r2SCAN gives Cu10Zn4FeGe5S20 in C2 an effective mass of holes at 9° to the bc-plane normal of 0.93 m0, a hole effective mass along the b axis of 1.0 m0 and an effective mass of holes at 9° to the c-axis of 1.2 m0. r2SCAN gives NaSbP2S6 in P2_1/c a hole effective mass along the b axis of 1.6 m0, an effective mass of holes at 9° to the ab-plane normal of 2.5 m0 and a hole effective mass at 9° from the a axis of 3.8 m0. r2SCAN+rVV10 predicts that ScGa2Br5 in C2/c has an effective mass of holes at 9° to the ab-plane normal of 0.75 m0, a hole effective mass at 9° from the a axis of 5.2 m0 and a hole effective mass along the b axis of 7.3 m0. r2SCAN gives TlBi2NpO8 in C2/m a hole effective mass along the b axis of 1.0 m0, an effective mass of holes at 17° to the ab-plane normal of 1.2 m0 and a hole effective mass at 17° from the a axis of 3.4 m0.